DFT results

[r²SCAN + T-matrix and Boltzmann transport] ZnInGaO₄ [R3m, rhombohedral], substitutional Si on the In site, ordered model, q = +1, n_def = 1×10²⁰ cm⁻³, T = 300 K, BTE-RTA without phonon-carrier scattering (remark: this method missed its lab check on dopants that give free carriers; the defect's scattering is probably a little low; the real, disordered material conducts heat much less well): phonon mean free path (below which 50% of the heat is carried) = 190 nm